DFT results

formula & space group & case & functional & remark & Voronoi spin population of the atom [electrons] \\
\hline
diamond cubic Si & Fd-3m & vacancy adjacent to the vacancy (Va_{Si}–Va_{Si}), charge -1, spin 1/2, about Cs symmetry, nucleus: Si with 3 Si at 2.37 to 2.44 Å, 4.36 Å from the atom with the most spin, mean of 2 alike & r2SCAN on HSE06 geometries & the ground state is unsure; may not be the lowest state of this charge; may be spin-contaminated; not the lowest state that a search found & 0.072 \\